Computed values

1. amorphous InGaZnO4 (cooled at 3 K/ps), Zn atom (bonded to 4 O; 3.66 Å from the defect) at an O vacancy holding one H (charge +1; as H on metal; the missing O was bonded to 1 Ga and 3 Zn; nearest metals Ga at 1.8 Å, Zn at 1.9 Å, Zn at 2.9 Å, Zn at 3.1 Å and Ga at 3.3 Å): r2SCAN (remark: such values missed their lab check; a learned potential made the glass; includes a lasting rearrangement of the glass) quadrupole coupling C_Q of ⁶⁷Zn 10.8 MHz, field-gradient asymmetry η 0.47